formula  system  theory  remark  result
near-interfacial C_i defect in an a-Al$_{2}$O$_{3}$/a-InGaZn$_{4}$O$_{7}$ stack  0.1 Å into the amorphous Al2O3 from interface 2, bonded to 2 O + 1 Zn at charge +3, bonded to 1 Ga + 1 O + 1 Zn at charge 0  HSE06  one site in one model; one charge is only metastable; includes a wider rearrangement of the stack; the defect moves or rebonds away from this site; this method missed its lab check  ε(+2/+1) − E$_{VBM}$, a-InGaZn$_{4}$O$_{7}$ 4.78 eV; E$_{c}$ − E(+2/+1), amorphous InGaZn$_{4}$O$_{7}$ -2.31 eV; ε(+2/+1) − E$_{VBM}$, a-Al$_{2}$O$_{3}$ 4.88 eV; E$_{c}$ − E(+2/+1), amorphous Al$_{2}$O$_{3}$ 0.55 eV; ε(+2/0) − E$_{VBM}$, a-InGaZn$_{4}$O$_{7}$ 3.80 eV; E$_{c}$ − E(+2/0), amorphous InGaZn$_{4}$O$_{7}$ -1.33 eV
near-interfacial Ga_i defect in an a-HfO$_{2}$/a-InGaZn$_{4}$O$_{7}$ stack  0.1 Å inside a-HfO$_{2}$ from interface 2, O coordination number 5 (q = +3) and 5 (q = +1)  HSE06  one site in one model; one charge is only metastable; this method missed its lab check  ε(+3/+2) − E$_{VBM}$, a-InGaZn$_{4}$O$_{7}$ 4.12 eV; E$_{c}$ − E(+3/+2), amorphous InGaZn$_{4}$O$_{7}$ -1.65 eV; ε(+3/+2) − E$_{VBM}$, a-HfO$_{2}$ 4.14 eV; E$_{c}$ − E(+3/+2), amorphous HfO$_{2}$ 1.42 eV; ε(+3/+1) − E$_{VBM}$, a-InGaZn$_{4}$O$_{7}$ 3.12 eV; E$_{c}$ − E(+3/+1), amorphous InGaZn$_{4}$O$_{7}$ -0.64 eV